Compound & Symmetry & Functional & Polycrystalline longitudinal sound velocity [km/s] & Polycrystalline transverse sound velocity [km/s] & Elastic Debye temperature θ_D [K] \\
\hline
Zr4NbV3W4 & P2/m & DFT-PBEsol & 4.995 & 2.316 & 299.2 \\
CuSbSn & F-43m & DFT (r2SCAN) & 3.455 & 1.409 & 166.8 \\
Ca2AlTaO6 & Fm-3m & SevenNet-0+D3(BJ) (machine-learned potential) & 7.532 & 4.233 & 623.6 \\
Ca3La3AsP2S3 & Cm & DFT-PBEsol & 5.215 & 3.036 & 341.8 \\
CsCl-type BeTi & - & PET-OMAD-S (machine-learned potential) & 7.667 & 4.382 & 628.4 \\
Mg6PbO8 & Fm-3m & MACE-MPA-0 (machine-learned potential) & 6.768 & 3.963 & 587.3 \\
Hf4PbGeAs6 & I-42m & DFT-PBEsol & 4.152 & 2.150 & 267.3 \\
BaZn2SiGe & Imm2 & DFT-PBEsol & 4.329 & 2.506 & 302.6 \\
InGa3S2Te4 & P1 & DFT-PBEsol & 3.022 & 1.778 & 190.5 \\
RuRh3Au4 & C222 & DFT-PBEsol & 4.425 & 2.011 & 272.7 \\
SnPbGe4S2Te4 & Cm & DFT (r2SCAN) & 3.136 & 1.848 & 201.4 \\
Sc3Ti3Ru2Al4 & I4/mmm & DFT-PBEsol & 6.170 & 3.233 & 423.9 \\
BaSrAuBi & F-43m & PET-OMAD-S (machine-learned potential) & 2.676 & 1.435 & 149.5 \\
Hf3VN & Pm-3m & SevenNet-0 (machine-learned potential) & 4.687 & 2.335 & 298.1 \\
HfZrTa2Si2 & Cm & DFT-PBEsol & 5.528 & 3.291 & 421.7 \\
Ba3SrCd2Sb4 & Cm & DFT-PBEsol & 3.182 & 1.798 & 181.2 \\